Simulation summary

According to HSE06, AuHf3N (space group Pm-3m, cubic) has a volume of 16.9 Å³/atom.

According to PBEsol, a neutral Co vacancy in CoFe (space group P-6m2) (36-atom cell) (remark: doubtful: it relaxed to a cell whose proportions differ from the given one's by over 8%) has a density of states within about 0.4 eV of the Fermi level of 1.554 states/eV per atom, a spin polarisation near the Fermi level of 9.21 %, a net spin moment of the cell of 5.061 μB and a largest spin moment on one atom of 1.561 μB.

According to optB88-vdW, a S-for-Se substitution in ordered InTe0.5Se0.5 (space group R-3m, rhombohedral) (1 of 7 replaced) has a density of states within about 0.4 eV of the Fermi level of 0.480 states/eV per atom.

According to PBEsol, MnVZr2Ge2 (space group P-4m2, tetragonal) (remark: doubtful) has a formation energy of -0.67 eV/atom.

According to r²SCAN, PdHfSb (010) (space group Pnma, orthorhombic) (4.4 Å thick) has a density of states within about 0.2 eV of the Fermi level of 0.739 states/eV per atom.

At the HISS level, ThBaSb2 (11-20) (space group R-3m, rhombohedral) (11.5 Å thick) shows an ionization potential of 3.74 eV.

At the r²SCAN level, a Cs-for-Ba substitution (site 1 of 2) in Ru2Ba3NaO9 (space group P-3m1, trigonal) (1 of 6 replaced) shows a substitution energy of 4.65 eV.

At the r²SCAN level, the (10-11) surface of MgRh2Bi4 (space group R-3m) (7.7 Å film) shows a density of states within about 0.2 eV of the Fermi level of 0.648 states/eV per atom.

According to PBEsol, Ga3PdSr2 (space group P-6m2, hexagonal) has a density of states within about 0.4 eV of the Fermi level of 0.593 states/eV per atom.

At the PBEsol level, InAl4Sb5 (space group Imm2) shows a hole mass (harmonic mean over directions) of 0.160 m_e and a median energy of the optical transitions of 3.358 eV.

At the BEEF-vdW level, a neutral Co-on-Os antisite in tetragonal OsCoSr2O6 (cell size N_atoms = 40) shows a density of states within about 0.4 eV of the Fermi level of 0.643 states/eV per atom, a spin polarisation near the Fermi level of -10.14 %, a net spin moment of the cell of 18 μB and a largest spin moment on one atom of 2.575 μB.

At the optB88-vdW level, a neutral N vacancy (next to 1 In, 3 Sc and 2 Y) in YSc2InN4 (space group C2/m) (32-atom cell, from the pure elements) (remark: doubtful: it includes the strain energy of another functional's geometry) shows a formation energy of 3.60 eV.

According to r²SCAN, In5Ge (010) (space group Cmmm, orthorhombic) (8.2 Å thick) has a work function of 3.95 eV.

At the PBEsol level, alpha-MoB2 shows a density of states within about 0.4 eV of the Fermi level of 0.480 states/eV per atom.

According to LDA, V substituting for Cu in CaCuO2 (space group P4/mmm) (1 in 8) has a density of states within about 0.4 eV of the Fermi level of 0.230 states/eV per atom, a spin polarisation near the Fermi level of 1.80 %, a net spin moment of the cell of 0.565 μB and a largest spin moment on one atom of 0.352 μB.

According to r²SCAN, a neutral C vacancy (site 2 of 3) in HfCrCN (space group P3m1, trigonal) (cell size N_atoms = 48) has a mean outward shift of the defect site's first shell of neighbours of 0.057 Å and a largest shift of a host atom of 0.110 Å.

At the v2-sregTM level, PdHf2Sb3 (space group P-4m2, tetragonal) shows a density of states within about 0.4 eV of the Fermi level of 0.520 states/eV per atom.

According to PBEsol+DMFT, Ba2PdO2F2 (space group I4/mmm) has a largest lasting moment of a d shell in the paramagnet of 0.059 μB and a largest instantaneous moment of a d shell of 0.828 μB.

According to PBEsol, a Fe-for-vanadium substitution in V2UO6 (space group P-31m, trigonal) (1 of 6 replaced) has a net spin moment of the cell of 13.51 μB and a largest spin moment on one atom of 3.328 μB.

According to HSE06, Ir2NbTiY (space group I-4m2, tetragonal) (remark: doubtful: it includes the strain energy of another functional's geometry) has a formation energy of -0.85 eV/atom.

According to PBEsol, a neutral H interstitial in SrPbTeO6 (space group P312) (27-atom cell, from the pure elements) has a formation energy of -0.31 eV.

At the HISS level, AgLaSrSTe2 (010) (space group Cmcm, orthorhombic) (21.6 Å thick) shows an ionization potential of 4.43 eV.

At the LDA level, ZnN6 (space group C2) shows a mean electronic relative permittivity of 2.895 and a long-wavelength refractive index (mean over directions) of 1.702.

According to PBEsol, ordered Ga0.5Al0.5P0.5Sb0.5 (space group Cm, monoclinic) has a formation energy of -0.24 eV/atom.

At the r²SCAN level, Rh2HfLa (space group P4/mmm, tetragonal) shows a density of states within about 0.4 eV of the Fermi level of 0.756 states/eV per atom.

At the PBEsol level, GaZnPdCa (11-20) (space group R3m, rhombohedral) (6.5 Å thick) shows a density of states within about 0.2 eV of the Fermi level of 0.466 states/eV per atom.

At the PET-MAD-S 1.6 (machine-learned potential) level, ordered La2Cu3Zn0.5Cd0.5Sn4 (space group I-42m, tetragonal) shows a shear modulus (Hill average) of 23.03 GPa, a Young's modulus (Hill average) of 63.08 GPa, a highest zone-centre vibration of the computed cell of 220.7 cm⁻¹, an energy of mixing from La2Cu3ZnSn4 and La2Cu3CdSn4 in the P-4m2 structure of 0.612 meV/atom, a Poisson's ratio (Hill average) of 0.369 and a longitudinal speed of sound in a polycrystal of 3.787 km/s.

According to HSE06, a Co-for-Hf substitution (10-fold site) in Hf3Te2 (space group I4/mmm, tetragonal) (1 of 15 replaced) has a density of states within about 0.4 eV of the Fermi level of 0.340 states/eV per atom, a spin polarisation near the Fermi level of 2.38 %, a net spin moment of the cell of 2.201 μB and a largest spin moment on one atom of 2.046 μB.

According to PBEsol, Pt4ThLaSi4 (space group Cmmm, orthorhombic) has a bulk modulus of 159 GPa.

At the SCAN+rVV10 level, a F-for-C substitution in CV2 (space group P-3m1, trigonal) (1 of 9 replaced) shows a density of states within about 0.4 eV of the Fermi level of 0.617 states/eV per atom.

According to mBJ, CdAg4Ge2S7 (space group Cc, monoclinic) has a calculated widest gap near the Fermi level of 1.697 eV and a calculated gap between filled and empty levels of 1.697 eV.

According to r²SCAN, ordered In0.5Al0.5As0.5Sb0.5 (11-20) (space group P3m1, trigonal) (8.6 Å thick) has an ionization potential of 5.19 eV.